crystal & case & method & remark & F-Si ICOHP (avg.), added F attached to 1 Si [eV] & mean ICOBI per F–Si bond, added F with 1 Si neighbours \\
\hline
4H-SiC(0001), with one H on each top Si atom, after replacing 3.1 H per nm² by F & periodic surface cell, 0.98 nm² in area & r²SCAN+rVV10 & from a provisional projection; on the hexagonally stacked one of this polytype's two terraces & -8.68 & 0.66 \\